Formula	Symmetry	Case	Theory	Remark	Result
gaseous Fe(mmp)2	-	mmp: 1-methoxy-2-methyl-2-propoxo	ωB97M-V//PBE0-D3(BJ)	-	E$_T$ − E$_Q$ 36.5 kJ mol⁻¹
an O vacancy holding one H in amorphous In-Zn oxide (In:Zn = 2:1)	-	mean over 5 sites with 3 In + 1 Zn around the site	HSE06	a learned potential made the glass; not checked against measurements; the RPA puts such levels lower in energy; leaves out sites that trap nothing; some of its traps are shallow in r2SCAN, and may ionise in a larger cell	(+/-) level's depth below the conduction band minimum -1.21 eV; E$_C$ − ε(+1/-1) after any downhill hop in each charge state -1.25 eV
WSe$_2$ (bottom)/WSSe (top) bilayer with stacking sequence AbA BcB and S-W-Se planes in ascending order	-	stacking order: bottom → top, anions: uppercase, in-plane lattices: strained to match	HSE06 on r²SCAN+rVV10 geometries	not checked against measurements	K-point valence band edge referenced to the upper vacuum level -4.807 eV; layer 1 contribution to the VBM (layers counted from the bottom) 100 %; layer 2 contribution to the VBM (layers counted from the bottom) 0.00 %; CB edge position (K point) vs. top vacuum level -3.454 eV; layer 1 character of the conduction-band minimum (bottom layer = 1) 0.00 %; layer 2 character of the conduction-band minimum (bottom layer = 1) 100 %
bare ($\bar{1}$11)-oriented monoclinic HfO$_2$ surface	-	ordered monolayer of the amine C10H6F17N (R-NH2 → RNH2*, R = 1H,1H,2H,2H-perfluorodecyl), molecular coverage 3.44 nm⁻², 3 per periodic cell	rev-vdW-DF2	not checked against measurements	reaction energy per molecule relative to the uncoated surface and gas-phase molecules (negative = favorable) -1.83 eV; monolayer formation energy per unit area from the uncoated surface and the gas (negative if favourable) -6.3 eV/nm²
a-TiO$_2$ (4.1 OH/nm²)	-	reaction O-H* + Ru(tmm)(CO)3 → O-Ru(CO)3(tmm·H)* (Ru(tmm)(CO)3 = tricarbonyl(trimethylenemethane)ruthenium) at a full inhibitor layer of bis(dimethylamino)dimethylsilane (bound by SiMe2(NMe2)2 + H* → SiC4H12N* + C2H7N; 2.0 per nm²), 1.46 nm² of surface per supercell	HSE06-D3(BJ)//r²SCAN+rVV10	not checked against measurements; one patch of a glass that a learned potential made	ΔE, separated reactants → adsorbed products -0.23 eV
CH$_2$C(CH$_2$)NC(CH$_3$)NCCH$_2$* → CH$_3$C(N)NC(CH$_2$)CH$_2$* + CH$_2$C* on Ni-terminated δ-Ni$_2$Si(100) (b < a < c)	-	-	RPBE//rev-vdW-DF2	-	E$_a$ from the adsorbed reactant 1.24 eV
Sc/V co-substituted ZrO$_2$ (monoclinic, P21/c) with cation fractions of 3.12% and 3.12%, respectively	-	zero stress, one Zr$_{30}$ScVO$_{64}$ special quasirandom structure (SQS)	r²SCAN+rVV10	-	effective CN of Sc 6.5; average length of bonds to Sc 2.149 Å; effective CN of Zr 6.6; average length of bonds to Zr 2.137 Å; effective CN of V 4.4; average length of bonds to V 1.829 Å
gaseous SnH2I2	-	name: dihydridodiiodotin	CCSD(T)//ωB97X-D3(BJ)	not checked against measurements; probably a little low, as the bonds to iodine come out too short	EA (vertical) 0.36 eV; VDE (anion) 2.73 eV
scandium trialuminide	Pm$\bar{3}$m	migration of the argon interstitial, resting state: Ar_Al + kicked-out Al	r²SCAN+rVV10 + harmonic transition-state theory on rescaled r²SCAN geometries and vibrations	not checked against measurements; the small cell strains the interstitial, raising its energy; most of the impurity would be trapped at vacancies, so a measured diffusivity would be lower	base-10 logarithm of the diffusivity D (m²/s) at 100 °C -32.8; base-10 logarithm of the diffusivity D (m²/s) at 400 °C -21.3; base-10 logarithm of the diffusivity D (m²/s) at 800 °C -16.0; Arrhenius activation energy E$_a$ of diffusion at 400 °C 1.91 eV; base-10 logarithm of the Arrhenius prefactor for diffusion in m²/s at 400 °C -7.0
amorphous multicomponent oxide with In, Ga and Zn cations in a mole ratio of 1:4:1	-	O atom (bonded to 2 In, 1 Ga and 1 Zn; to 2 In and 1 Ga without the defect; 3.36 Å from the defect) at interstitial H (charge -1; as a hydroxyl; nearest metals Ga at 2.4 Å, Ga at 2.5 Å, In at 2.6 Å, Ga at 2.7 Å and In at 2.9 Å)	LAK on r²SCAN geometries	such values missed their lab check; a learned potential made the glass; metals trap two of the electrons, and in HSE06 such forms are almost never as stable as charge +1; includes a lasting rearrangement of the glass; the sign means little, as η is near 1	C_Q(¹⁷O) -2.61 MHz
amorphous InGaZnO4 (cooled at 270 K/ps)	-	In atom (bonded to 6 O at 2.10 to 2.30 Å), defect-free, quenched sample 1	r2SCAN	such values missed their lab check, which had only other elements; a learned potential made the glass	quadrupole coupling constant C_Q of ¹¹⁵In 193 MHz; η$_Q$ 0.69
gaseous MoCl4(NCMe)2	-	name: bis(acetonitrile)tetrachloromolybdenum	ωB97X-D3(BJ)	-	zero-point energy E$_{ZP}$ 2.739 eV
CF$_2$ on the 0.25 ML hcp-O (2×2) precovered Ru(0001) surface	-	molecular adsorbate, areal density 0.99 nm⁻²	vdW-DF2	not checked against measurements; at best metastable, as a reacted form is lower in r2SCAN+rVV10	adsorption energy, defined as E(adsorbate/surface) − E(surface) − E(free adsorbate) -1.94 eV
amorphous multicomponent oxide with In, Ga and Zn cations in a mole ratio of 2:1:2	-	Ga atom (neighbours O at 1.83, 1.87, 1.90 and 2.07 Å; nearest metal Zn at 2.88 Å; 1.73 Å from the defect) at an O vacancy (charge +1; the missing O was bonded to 1 In, 1 Ga and 1 Zn; nearest metals Ga at 1.7 Å, Zn at 1.9 Å, In at 2.1 Å, Zn at 3.3 Å and In at 3.4 Å)	HSE06 on r²SCAN geometries	a learned potential made the glass; this form is never the stable one in HSE06	atomic s spin population ρ$_s$ in the PAW sphere 0.033 electrons; spin-up minus spin-down p occupancy of the atom's PAW sphere 0.042 electrons; spin-up minus spin-down d occupation in the atom's PAW sphere 0.011 electrons
amorphous Si$_3$N$_4$ with 4.3 NH$_2$ and 4.3 NH per 100 Å² of surface	-	reaction N-H* + Hf(NMe2)4 → N-Hf(NMe2)3* + HNMe2 (Hf(NMe2)4 = tetrakis(dimethylamido)hafnium) at a full inhibitor layer of butylamine (bound by BuNH2 → C4H11N*; 1.7 per nm²), less one molecule per cell,, 1.16 nm² of surface per supercell	ωB97M-V//r²SCAN+rVV10	not checked against measurements; its edge-sharing tetrahedra may be unusually reactive; one patch of a glass that a learned potential made; the slab has a lower form	transition-state level, with the zero of energy at the separated reactants -1.30 eV; surface reaction barrier starting from the adsorbed state 0.49 eV; inhibitor-induced shift in transition-state energy (inhibited minus uninhibited surface, each at its best site) -0.31 eV; ΔE, separated reactants → adsorbed products -1.37 eV; overall reaction energy, separated reactants to separated products -1.55 eV
gas-phase ion-pair formation e⁻ + SiCl2(SMe2) → SiCl2⁻ + Me2S⁺ + e⁻	-	-	B2GP-PLYP-D3(BJ)//ωB97X-D3(BJ)	not checked against measurements	thermochemical threshold at 0 K 8.14 eV
dissociation of [PtCl(H2O)3]⁺ into [PtCl(OH)(H2O)2] and H⁺ in aqueous solution	-	-	ωB97M-V/SMD//B3LYP-D4 with 12 explicit outer waters	this method missed its lab check; the method's mean absolute error on like measurements is 1.6 log units	pK_a at 25 °C 6.1; standard Gibbs energy of reaction (Δ$_r$G°) at 25 °C 34.7 kJ mol⁻¹
YAl3N4	Cm	Ge on Al's site, an ordered alloy, on the 2a site with 4 N neighbours at a mean 1.96 Å	HSE06	-	nearest-neighbour distance d$_{NN}$ of Ge (neighbour: N), charge +1 1.88 Å; off-centre displacement of the Ge atom at charge +1 0.01 Å; nearest-neighbour distance d$_{NN}$ of Ge (neighbour: N), charge -1 1.97 Å; off-centre displacement of the Ge atom at charge -1 0.19 Å
amorphous multicomponent oxide with In, Ga and Zn cations in a mole ratio of 4:2:3	-	H atom (of a hydroxyl; nearest O at 1.010 and 1.66 Å; its O has Ga at 1.93 Å (which has 4 O), In at 2.28 Å (6 O)) at interstitial H (charge +1; as a hydroxyl; nearest metals Ga at 2.4 Å, In at 2.7 Å, Ga at 2.8 Å, In at 2.8 Å and In at 2.8 Å)	HSE06 on r²SCAN geometries	such values missed their lab check, which had only other elements; a learned potential made the glass	²H NMR quadrupolar coupling parameter C_Q 0.171 MHz; η$_Q$ 0.05
O interstitial in amorphous In-Ga-O (In:Ga = 1:1)	-	site forming a peroxide in charge state 0, one O bonded to Ga (1.90 Å) and two In (2.18 and 2.53 Å), the other to two In (2.13 and 2.43 Å)	HSE06	a learned potential made the glass; not checked against measurements, and a related check on crystals missed; one site in one model	(0/2-) level relative to the valence band maximum 1.61 eV
monoclinic P21/c phase of HfO$_2$ with 6.25% of its cations replaced by Al, one adjacent cation plane after another along the c axis of the polar phase, and 1.56% of its O atoms removed for charge neutrality	-	fully relaxed Hf$_{30}$Al$_2$O$_{63}$ supercell	PBEsol	-	mean static dielectric constant at fixed strain 18.6; smallest principal component of the clamped static dielectric tensor 15.7; middle principal static relative permittivity at fixed strain 19.2; largest eigenvalue of the static dielectric tensor at fixed strain 20.8
the aqueous cleavage of the Si-C bond of Si(OH)3-CH2SiH3 (a cluster model of SiC or SiCO) by HF	-	2 further explicit waters, etchant at 1 mol/L, dissociative path	B3LYP-D4/C-PCM	this method missed its lab check	increase in Gibbs energy at 25 °C across the pair of points setting the barrier in ωB97M-V 161.8 kJ mol⁻¹
gaseous ZrH3(SH)	-	name: trihydrido(sulfanyl)zirconium	ωB97M-V//ωB97X-D3(BJ)	-	ΔE for cation relaxation from the neutral equilibrium structure to a rearranged structure -2.40 eV; anion relaxation energy (E$_{relaxed}$ − E$_{neutral}$ geometry) -0.35 eV
amorphous SiO2 with 4.1 OH per nm²	-	H2O adsorbed on a full inhibitor layer of methanesulfonic acid (bound by MeSO3H + OH* → CH3SO3* + H2O; 3.4 per nm²), 1.45 nm² cell	transition-state theory on ωB97M-V//r²SCAN+rVV10	r2SCAN+rVV10 missed its lab check on layers' densities and losses; one patch of a glass that a learned potential made; the slab has a lower form	activation energy for molecular desorption from the Arrhenius equation at 250 °C 0.47 eV; log10 k$_{des}$ (k$_{des}$ in s⁻¹) for desorption of the intact molecule at 150 °C 9.7; log10 k$_{des}$ (k$_{des}$ in s⁻¹) for desorption of the intact molecule at 250 °C 10.8; log10 k$_{des}$ (k$_{des}$ in s⁻¹) for desorption of the intact molecule at 350 °C 11.5; log10 k$_{des}$ (k$_{des}$ in s⁻¹) for desorption of the intact molecule at 450 °C 12.0
Cu(acac)2 adsorbed on Al-terminated θ-CuAl2(001)	-	acac: acetylacetonate	RPBE//rev-vdW-DF2	the same calculation in rev-vdW-DF2 missed its lab check; a bond is so stretched that an adsorbate may be little more than its pieces	energy of adsorption (negative = exothermic) -2.06 eV; ΔE$_f$ [Cu(s), CH$_4$(g), H$_2$O(g), H$_2$(g) reference] 11.35 eV
free-standing Hf$_{0.5}$Zr$_{0.5}$O$_2$ slab (parent phase: tetragonal P42/nmc, orientation: (112), cation layers: 8)	-	indices in the a, b, c = 3.6, 3.6, 5.2 Å setting, Hf/Zr alternating plane by plane, after adsorption of 1 HF per side per 37 Å² cell	LDA on r²SCAN+rVV10 geometries	not checked against measurements; it may have no barrier to the lower form; rough, as the bare film leaves this phase; only metastable	mean HF uptake energy per molecule, relative to the adsorbate-free film (negative if downhill) -2.447 eV
gaseous SnH2(PH3)⁺	-	doublet, cation of: dihydrido(phosphine)tin	ωB97X-D3(BJ)	-	zero-point energy E$_{ZP}$ 1.094 eV; lowest vibrational frequency in the harmonic approximation 94 cm-1; largest harmonic wavenumber 2564 cm-1
clean tungsten (110) surface	-	reaction MoCl5 → MoCl4* + Cl* at a full inhibitor layer of methanethiol (bound by MeSH → CH3S* + ½ H2; 8.1 per nm²), less one molecule per cell,, lateral cell area 1.48 nm², under 10 Pa of gas	transition-state theory on optB88-vdW//r²SCAN+rVV10	not checked against measurements; each molecule is taken to wait as the bound ion; the adsorbed precursor is ionized, so this holds only at about one per cell; the reference layer relaxed to a lower form; with estimated vibrations	decadic logarithm of the rate coefficient in s⁻¹ for reaction out of the adsorbed state at 400 °C 1.8
wurtzite GaN with Be on 16.7% of the cation sites and Ti on 16.7% of the cation sites	-	stress-free, one quasi-random Ga32Be8Ti8N48 cell	LDA	not checked against measurements	a-axis lattice parameter 3.119 Å; cell parameter c 5.014 Å
gas-phase reaction e + IrO$_2$Cl → IrOCl + O⁺ + 2e	-	-	B2GP-PLYP-D3(BJ)//ωB97X-D3(BJ)	not checked against measurements	thermochemical threshold at 0 K 18.71 eV
silicon-I	-	gold on a lattice site neighboring indium on a lattice site, spin-polarized, total moment 2 μB at charge state 0 and 1 μB at charge state -1	r2SCAN	the spin is unsure; a lower electronic state was found; from an extrapolated curve; such barriers missed their lab check, and real ones can be far lower	electron capture barrier E$_b$ (classical, CCD, initial charge state q = 0) 0.31 eV
gas-phase reaction Ta(NEt)(OtBu)3 → Ta(NEt)(OtBu)2 + OtBu	-	-	a collision-limit estimate on r²SCAN-D4//PBE0-D3(BJ)	not checked against measurements	log10 k$_∞$ (s⁻¹), upper bound, 200 °C -30.8; log10 k$_∞$ (s⁻¹), upper bound, 300 °C -21.7; log10 k$_∞$ (s⁻¹), upper bound, 400 °C -15.3